Simulation summary

At the B2GP-PLYP-D3(BJ)//ωB97X-D3(BJ) level, CF₃⁻ formation from GeH₂(CF₃) by gas-phase DEA with loss of neutral GeH₂ (remark: not checked against measurements) shows a thermochemical threshold energy at 0 K of 0.43 eV.